a-Ga-Zn-O (cation ratio Ga:Zn = 1:2), Zn atom (bonded to 4 O; 1.94 Å from the defect) at an O vacancy (charge 0; the missing O was bonded to 1 Ga and 2 Zn; nearest metals Ga at 1.5 Å, Zn at 1.5 Å, Zn at 1.9 Å, Ga at 3.0 Å and Zn at 3.3 Å)
functional: r2SCAN
remark: not checked against measurements; a learned potential made the glass; with the core hole its sign may differ
initial-state Zn 1s binding-energy shift (relative to its element's mean in the defect-free film): 0.67 eV
initial-state Zn 1s binding-energy shift (relative to the same atom without the defect): 0.68 eV

a-In-Zn-O (cation ratio In:Zn = 1:5), Zn atom (bonded to 4 O; 1.93 Å from the defect) at an O vacancy (charge +2; the missing O was bonded to 1 In and 3 Zn; nearest metals Zn at 1.7 Å, Zn at 1.9 Å, Zn at 2.5 Å, In at 2.7 Å and Zn at 3.3 Å)
functional: r2SCAN
remark: not checked against measurements; a learned potential made the glass; includes a lasting rearrangement of the glass; without the cell's charged background, about 0.2 eV higher per unit of positive charge; with the core hole its sign may differ
initial-state Zn 1s binding-energy shift (relative to its element's mean in the defect-free film): 0.56 eV
initial-state Zn 1s binding-energy shift (relative to the same atom without the defect): 0.32 eV